1. La3GdO4Cl4 [P4mm]: r2SCAN+D3 calculated bandgap 4.4 eV